| crystal | system | functional | remark | result |
|---|---|---|---|---|
| Ir(111) surface with a 1/4 ML (2×2) oxygen overlayer in fcc hollow sites | C atom (in C14H17Ru; bonded to 2 H and 2 C; one of 2 alike) of the adsorbed product of the step Ru(EtCp)2 → C14H17Ru* + H* (Ru(EtCp)2 dissociates at a C-H bond of an ethyl's CH3), areal coverage of 0.98 per square nanometer | RPBE ΔSCF on r2SCAN+rVV10 geometries | its lab check passed, but had no case like this; the product may have lower forms | core-level C 1s binding energy (from the Fermi level, calibrated to one measured line) 283.66 eV |
| α-cristobalite SiO₂ (101) with a trimethylsiloxy grafting density of 2.4 nm⁻² and a surface OH density of 2.4 nm⁻² | C atom (in a molecule with no bond to the surface; bonded to 3 H and C; 1.4 Å below the adsorbate-free surface's top heavy atom) of intact adsorbed acetylacetone (enol), areal coverage of 0.61 per square nanometer | r2SCAN ΔSCF on r2SCAN+rVV10 geometries | its lab check passed, but had no case like this; one of several forms of this termination; at best metastable, as a reacted form is lower | core-level C 1s binding energy (from the vacuum level of the adsorbate-free surface, calibrated to one measured line) 289.72 eV |
| am-HfO₂ with a surface OH concentration of 6.7 per nm² | C atom (bonded to 3 H and N; one of 6 alike) of intact adsorbed HfCp(NMe2)3, areal coverage of 0.84 per square nanometer | PBEsol ΔSCF on r2SCAN+rVV10 geometries | its lab check passed, but had no case like this; one small patch, and a learned potential made the glass; at best metastable, as a reacted form is lower; a bond of the surface opens | core-level C 1s binding energy (from the vacuum level of the adsorbate-free surface, calibrated to one measured line) 290.14 eV |
| clean Mo(110) | C atom (in C4H10Ga; bonded to 2 H, C and Ga) of reacted GaEt3 (split into C4H10Ga (on Mo) and C2H5 (on Mo)), areal coverage of 0.89 per square nanometer | RPBE ΔSCF on r2SCAN+rVV10 geometries | its lab check passed, but had no case like this; other products may be lower | core-level C 1s binding energy (from the Fermi level, calibrated to one measured line) 283.79 eV |
| bare W(110) | C atom (bonded to H and 2 N, and to W of the surface) of intact adsorbed imidazole, coverage 0.88 per nm² | r2SCAN ΔSCF on r2SCAN+rVV10 geometries | its lab check passed, but had no case like this | core-level C 1s binding energy (from the Fermi level, calibrated to one measured line) 285.20 eV |
| clean Ru(0001) | C atom (in C10H24N3W; bonded to 3 H and N; one of 2 alike) of reacted W(NtBu)2(NMe2)2 (split into C10H24N3W (on Ru) and C2H6N (on Ru)), areal coverage of 0.63 per square nanometer | PBEsol ΔSCF on r2SCAN+rVV10 geometries | its lab check passed, but had no case like this; other products may be lower | core-level C 1s binding energy (from the Fermi level, calibrated to one measured line) 285.40 eV |
| bare α-Al2O3(0001) | C atom (in C3H5O2; bonded to 2 O and C) of reacted EtCOOH (split into C3H5O2 (on Al) and H (on O)), coverage 0.73 per nm² | r2SCAN ΔSCF on r2SCAN+rVV10 geometries | other products may be lower; less sure, as electrons probably drifted into a level that the hole pulls down | core-level C 1s binding energy (from the vacuum level of the adsorbate-free surface, calibrated to one measured line) 293.79 eV |
| Si(100)-(2×1) with two Cl atoms per dimer, one at each end | C atom (in C3H6O2; bonded to 3 H and C) of reacted EtCOOH (inserted into a surface Si-Si bond), areal coverage of 0.85 per square nanometer | r2SCAN ΔSCF on r2SCAN+rVV10 geometries | other products may be lower | core-level C 1s binding energy (from the vacuum level of the adsorbate-free surface, calibrated to one measured line) 290.23 eV |